{"formula": "Al2CS", "sg": "R3m", "case": "(11-20) facet, slab thickness = 6.9 Å", "xc": "PET-MAD-S 1.6+D3(BJ) (machine-learned potential)", "surface energy γ [J m-2]": 1.48}